* Si(111) with one H on each top Si atom, etch step (*Si)GeI3 + I2(g) → *SiI + GeI4(g) (I2 breaking the last Ge-Si back bond), 1.15 nm² cell: r2SCAN+rVV10 (remark: crowded by its periodic images) ZPE correction to the adsorption energy before reaction 0.01 eV